Calculated properties

Within DFT (r2SCAN), trigonal Ti3Pt2C2 [P-3m1, no. 164] is found to have a bulk elastic modulus of 216 GPa.
Within r2SCAN+rVV10, the (0001) surface plane of rhombohedral CaLa4O2N3 [R-3m, no. 166] is found to have a surface energy of 1.39 J/m2.
Within r2SCAN+rVV10, the (001) surface plane of tetragonal Ca3SnTe4 [I4/mmm, no. 139] is found to have a surface energy of 0.43 J/m2.
Within DFT (r2SCAN), hexagonal ThFe3Co2 [P6/mmm, no. 191] is found to have an rms Fermi velocity of 3.46 10⁵ m/s, a Drude plasma frequency for E ∥ a of 3.33 eV, an unscreened plasma frequency along b of 3.33 eV and a plasma frequency along the c axis of 4.52 eV.
TaAlGe [Cmcm] was studied in DFT (PBEsol), where its formation energy equals -0.20 eV atom⁻¹.
Within r2SCAN+rVV10, Ba5Sn3O [I4/mcm] is found to have a bulk elastic modulus of 24 GPa.
The (001) surface plane of tetragonal SrRh2Ge2 [I4/mmm, no. 139] was studied in DFT (r2SCAN), where its WF equals 1.61 eV.
Within DFT (r2SCAN), rhombohedral ScHfN2 [R-3m, no. 166] is found to have a volumetric mass density of 9.10 g cm⁻³, an energy relative to the most stable decomposition products of -3 meV/atom, an atomization energy per atom of 7.10 eV atom⁻¹ and a total DOS at the Fermi energy of 0.22 per eV per atom.
Within r2SCAN+D4, GeTe [Pca21] is found to have an E_exf of 18.5 meV/Å^2.
Within DFT (r2SCAN), rhombohedral MgZnAl4O8 [R-3m, no. 166] is found to have a bulk elastic modulus of 207 GPa.
Within r2SCANh, trigonal MgZn2N2 [P-3m1, no. 164] is found to have a net magnetic moment μ of 0.00 μB per atom.
The (103) surface plane of silver(I) iodide-IV was studied in r2SCAN+rVV10, where its surface energy equals 0.21 J/m2.
Within DFT (r2SCAN), CrB-type HfAl [Cmcm] (elements: metals) is found to have a lowest E_f (antisite pair) of 2.24 eV.
tetragonal Be8Ge7AsP16 [P-4, no. 81] was studied in r2SCANh, where its volumetric mass density equals 3.43 g cm⁻³.
monoclinic copper(II) metaphosphate (CuP2O6) [P2/c, no. 13] was studied in r2SCAN+U+rVV10, where its theoretical minimum direct band gap equals 2.78 eV.
tetragonal LiTlHgZnS4 [I-4, no. 82] was studied in DFT (r2SCAN), where its net magnetic moment μ equals 0.00 μB per atom.